rev-vdW-DF2 predicts that SnH2F2 in C2/c, No. 15 (pressure: 2 GPa) (remark: doubtful: it relaxed to a cell whose proportions differ from the given one's by over 8%) has an electron effective mass of 0.85 m₀.

When In2O3 (Ia-3) at ambient pressure is measured, the electron mass is 0.3 m_e (crystalline). r²SCAN gives indium oxide in C2/m, No. 12 (pressure: 8 GPa) an electron effective mass of 0.18 m₀.